First-principles data

Crystal, Symmetry, Method, Result
Fe1 Nb3, P2₁/m, r2SCAN, plasma frequency 3.65 eV; rms Fermi velocity ⟨v_F²⟩^(1/2) 3.39 ×10⁵ m/s; resistivity–mean free path product (ρλ) 13.2 ×10⁻¹⁶ Ω m²; smallest intraband plasma frequency 2.46 eV; largest principal value of ωp 5.02 eV; ρ × λ (best axis) 7.24 ×10⁻¹⁶ Ω m²
Ag1 La2 Ni3 Sb4, P4̄m2, r2SCAN, colour parameter L* 76; CIELAB a* 0.00; b* value 6; C* (CIELAB color) 6
Na2PaNpN4, P2/m, r2SCAN shifted to the HSE06 gap, computed absorption onset relative to the band gap 0.23 eV; optical absorption edge at 10 μm⁻¹ (direct transitions only) 2.52 eV; optical absorption coefficient for vertical transitions at a wavelength of 589 nm 0.00 per μm; limiting efficiency of a 0.5-micrometre-thick solar cell based on the direct absorption spectrum 10.8 %
Au2 Sb1 Tb5, I4/mcm, r2SCAN, "ε″ (interband, 0.5 eV) 57; ε″ (interband, 0.75 eV) 45; ε″ (interband, 1 eV) 37; ε″ (interband, 1.25 eV) 28; ε″ (interband, 1.5 eV) 20; ε″ (interband, 2 eV) 12"
W2Mn5SiB2, P4/mbm, r2SCAN, largest local spin moment inside an integration sphere 1.16 μ_B; relative energy of the lowest-lying non-altermagnetic spin structure (lowest altermagnet taken as zero) -37 meV per magnetic atom
O7 Sb1 Sm3, Cmcm, r2SCAN, heat of formation -3.17 eV/atom
Al13 Au9 Ca4, P6̄m2, r2SCAN, wavelength at the reflectance minimum 450 nm; reflectance at the dip 48 %
Ta8Rh, I4/mmm, r2SCAN, Ta–Rh nearest-neighbor distance 2.81 Å; nearest-neighbour Ta–Ta distance 2.82 Å
Sc4In2CN, P-3m1, r2SCAN, colour parameter L* 75; CIELAB a* 1; b* value 8; C* (CIELAB color) 8
Cr4 Ir5 Zn1, P4/mmm, r2SCAN, Cr 3d PDOS at EF (states/eV/Cr atom) 1.03; Ir 5d PDOS at EF (states/eV/Ir atom) 0.77; Zn 3d PDOS at EF (states/eV/Zn atom) 0.017
C₁₈H₁₄CuN₈, P1̄, r2SCAN+rVV10, elastic stiffness C11 14.2 GPa; elastic stiffness C12 11.8 GPa; elastic stiffness C13 7.7 GPa; elastic stiffness C22 33.6 GPa; elastic stiffness C23 9.2 GPa; elastic stiffness C33 22.7 GPa
CuInHfS3, P21/m, r2SCAN, atomic volume 21.8 Å³/atom
Se3 Y2, C2/m, r2SCAN+rVV10, "effective mass of holes along c* 0.42 m_0; hole effective mass along [100] 1.1 m_0; b-axis hole mass mh,b 1.2 m_0"
Ge1 N2 Ra1, Cmce, r2SCAN, mean atoms-in-molecules (AIM) basin volume for Ra 27.5 Å³; mean atoms-in-molecules (AIM) basin volume for Ge 9.4 Å³; mean atoms-in-molecules (AIM) basin volume for N 16.5 Å³
Al2 Ga1 O6 V1, R3, r2SCAN+U, net magnetization 0.00 μB per atom
Au7In3, P-3c1, r2SCAN, colour parameter L* 88; CIELAB a* -1; b* value 1; C* (CIELAB color) 1
NiV2S4, C2/m, HSE06, computed E_gap 1.11 eV
Bi1 Ni5 Si1, P4/mmm, r2SCAN, heat of formation -0.07 eV/atom
Mo8 Ta3, C2/m, r2SCAN, unscreened Drude plasma energy 6.63 eV; lowest principal unscreened plasma frequency 6.38 eV; lowest-energy plasmon 10.98 eV; plasmonic quality factor −ε1/ε2 at 633 nm 0.08; solar absorptance of an opaque sample 35 %; visible light transmittance of a 10 nm film 16 %
BaAsS3, Pna21, r2SCAN+rVV10, Ba 5d PDOS at EF (states/eV/Ba atom) 0.024; As 4s PDOS at EF (states/eV/As atom) 0.092; As 4p PDOS at EF (states/eV/As atom) 0.14; S 3p PDOS at EF (states/eV/S atom) 0.17
Ag3 Ga1 S3, P2₁/c, r2SCAN, ⟨q_Bader⟩(Ag) 0.41 e; ⟨q_Bader⟩(Ga) 1.31 e; ⟨q_Bader⟩(S) -0.85 e
F1 O4 Pb1 Tc1, C2/m, r2SCAN+rVV10 shifted to the HSE06 gap, "refractive index n along [010] at λ = 589 nm 2.06; n (λ = 589 nm, E at 28° to a) 2.07; principal index of refraction at λ = 589 nm with vibration direction 13° from c 2.12"
Ge3 Hf3 Ta2, P6₃/mcm, r2SCAN, atomic volume 18.0 Å³/atom
Br2 I1 O1 U1, C2/m, HSE06, computed E_gap 1.57 eV